Computed values

| crystal | case | functional | remark | result |
|---|---|---|---|---|
| Si(100)-(2×1), with one OH and one H on each dimer, and every OH on the same side of the row, after replacing 0.8 OH per nm² by Cl | reaction OH(surface) + 1/2 Cl2(g) → Cl(surface) + 1/2 O2(g) + 1/2 H2(g), 1.18 nm² cell | HSE06//r2SCAN+rVV10 | r2SCAN+rVV10 missed its lab check on metals | avg. reaction energy, zero to current coverage 1.45 eV |
| bare Al(110) following hydrogen adsorption, 17.8 × 10¹⁴ cm⁻² H added | reaction 1/2 H2(g) → H(surface), cell area 0.90 nm² | rev-vdW-DF2//r2SCAN+rVV10 | r2SCAN+rVV10 missed its lab check; a rebuilt layer, which a real surface needn't reach | avg. reaction energy, zero to current coverage 0.02 eV; mean differential reaction energy over the coverage step from 13.3 per nm² to this coverage 0.03 eV |